r²SCAN gives ScAl₃N₄ (Cmmm) a mass per unit volume of 4.16 g cm⁻³, a ΔE vs. competing phases of 227 meV/atom and an E_coh per atom of 5.79 eV per atom.
r²SCAN gives Zn₂Ti₃O₈ (P6₃mc) a mass per unit volume of 4.72 g cm⁻³, a ΔE vs. competing phases of 42 meV/atom and an E_coh per atom of 5.84 eV per atom. Experimentally, ZnTi1.5O4 (alloy, spinel, Fd-3m) has a density of 4.52 g/cm³ (X-ray density).
r²SCAN predicts that Li₂WO₄·H₂O (Ama2) has a mass per unit volume of 3.53 g cm⁻³, a ΔE vs. competing phases of 44 meV/atom and an E_coh per atom of 4.96 eV per atom.
r²SCAN gives LiReO₃ (Im3̄) a mass per unit volume of 7.82 g cm⁻³, a ΔE vs. competing phases of 99 meV/atom, an E_coh per atom of 5.36 eV per atom and a total DOS at the Fermi energy of 0.47 per eV per atom.
HSE06 predicts that YCrF₆ (R3̄) has a calculated electronic band gap of 6.0 eV.
r²SCAN predicts that ZrZnAl₂ (P4/mmm) has a mass per unit volume of 5.23 g cm⁻³, a ΔE vs. competing phases of -15 meV/atom, an E_coh per atom of 4.10 eV per atom and a total DOS at the Fermi energy of 0.23 per eV per atom.
r2SCAN+U predicts that NiAl2O4 (P4122) has a mass per unit volume of 4.52 g cm⁻³ and a ΔE vs. competing phases of -15 meV/atom. In experiments on NiAl2O4 (Fd-3m), the density is 4.45 g/cm³ (293 K).
r²SCAN gives TlBa₂BiO₆ (P2₁/c) a mass per unit volume of 8.20 g cm⁻³, a ΔE vs. competing phases of -24 meV/atom and an E_coh per atom of 4.41 eV per atom.